formula & symmetry & method & result \\
\hline
trigonal In4Te4SeS & #156 & r2SCAN+rVV10 & effective mass of electrons 0.42 m_0 \\
tetragonal LiBa2(BO3)F2 & #113 & r2SCAN & theoretical density 4.99 g/cm3; atomisation energy per atom 5.70 eV per atom \\